Simulation summary

Q: What does PET-MAD-S 1.6 (machine-learned potential) give for a sheet of SnGe3S2Se6?
A: The mixing energy relative to isostructural Sn2SSe3 and Ge2SSe3 sheets is 17.44 meV/atom.

Q: What does PBEsol give for a nanosheet of ordered Sn0.75Ge0.25S0.5Se1.5?
A: The mixing energy relative to isostructural Sn2SSe3 and Ge2SSe3 sheets is 11.08 meV/atom.